compound  symmetry  case  functional  remark  result  measured
ThSiSe  I4/mmm, tetragonal  Sb replacing Si (SbSi), 1-in-10 replacement  HSE12  -  electronic density of states near the Fermi level (within about 0.4 eV) 0.143 states/eV per atom  -
In4AlPSb4  Imm2  (010) surface, 11.2 Å film  PET-OMAD-S (machine-learned potential)  -  surface energy per unit area 0.45 J m⁻²  -
Ru4Pt  P63/mmc  Pd substituting for Pt, 25% Pd  HSE06  -  electronic density of states near the Fermi level (within about 0.4 eV) 0.737 states/eV per atom  -
Ag4Pd5  I4/mmm, tetragonal  -  HSE06  -  electronic density of states near the Fermi level (within about 0.4 eV) 0.390 states/eV per atom  -
CuSbSe  P213  Mn substituting for Sb, 1 in 8  HISS  -  net spin magnetic moment per cell 4.837 μ_B; maximum atom-resolved spin moment 4.664 μ_B  -
Y6Ga2Al  P-62m  -  PBEsol  -  lowest ω_opt(Γ) (< 0 if imaginary) 67.02 cm⁻¹  -
Cu2NiMn (100)  I4/mmm, tetragonal  7.0 Å thick  HSE06  -  magnetization M 1.23 μB per atom  -
Pt6Ba2GeAs (11-20)  R-3m, rhombohedral  6.7 Å thick  PBEsol  -  electronic density of states near the Fermi level (within about 0.2 eV) 0.525 states/eV per atom  -
TcKRb2O4 (100)  I-4, tetragonal  15.8 Å thick  SCAN+rVV10  -  electron affinity 2.50 eV  -
vanadium(IV) selenide  P63/mmc, hexagonal  two-dimensional crystal, thickness 1 layer  r²SCAN+D3(BJ)  -  heat of formation -0.74 eV/atom  -
SnAl2Sr3Ge  Imm2, orthorhombic  -  r²SCAN  -  cell volume per atom 30.1 A^3/atom  -
In2Al2Cu4La3  Fmm2, orthorhombic  -  TM  doubtful: it includes the strain energy of another functional's geometry  heat of formation -0.30 eV/atom  -
face-centered cubic cobalt metal  -  substitutional Cd (CdCo), 1-in-27 replacement  r²SCAN  -  substitution energy E_sub 1.57 eV  -
ordered In0.8Ga0.2P (100)  I-4, tetragonal  13.7 Å thick  r²SCAN  -  calculated minimum direct band gap 1.277 eV  bulk In0.8Ga0.2P (alloy, F-43m): band gap 1.54 eV (single crystal, 300 K, direct, absorption)
Mn3Fe3PtNi  P4mm  -  r²SCAN  doubtful: the cell isn't fully relaxed  electronic density of states near the Fermi level (within about 0.4 eV) 0.637 states/eV per atom; spin polarisation near the Fermi level -54.40 %; maximum atom-resolved spin moment 3.753 μ_B  -
Mo5Nb2Ti2  Immm, orthorhombic  -  PBEsol  -  cell volume per atom 15.8 A^3/atom  -
Zn2HgMgTe4  R3m, rhombohedral  -  r²SCAN  -  a-axis lattice constant 4.455 Å; unit-cell edge length c 44.00 Å  -
Ga2Al9InP6Sb6  Pm  far pair  HISS  doubtful: it includes the strain energy of another functional's geometry  pairwise interaction energy ΔE_int (positive = repulsive) 0.011 eV  -
Pd2Ge  P31m, trigonal  vanadium replacing Pd (11-fold site), 1-in-18 replacement  r²SCAN  -  electronic density of states near the Fermi level (within about 0.4 eV) 0.285 states/eV per atom; spin polarisation near the Fermi level 13.27 %; net spin magnetic moment per cell 3.258 μ_B; maximum atom-resolved spin moment 2.608 μ_B  -
Sn2Ga3RhY3  P-62m, hexagonal  -  r²SCAN  -  cell volume per atom 21.8 A^3/atom  -
Ni2La2GeSi  P4mm, tetragonal  neutral Ni antisite on the Ge site (NiGe), 24-atom host supercell, chemical potentials taken from the elemental phases  HSE06  doubtful: it includes the strain energy of another functional's geometry  energy of formation 2.04 eV  -
RhIrBaP2  I-4m2, tetragonal  -  BLYP  doubtful: it includes the strain energy of another functional's geometry  heat of formation -0.85 eV/atom  -
Ga4NiRh2La (10-10)  R-3m, rhombohedral  3.6 Å thick  BEEF-vdW  -  calculated band gap 0.00 eV  -
SnIn2S  I-42d, tetragonal  -  PBEsol  without LO-TO splitting  highest phonon wavenumber at q = 0 (without LO–TO splitting) 227 cm⁻¹  -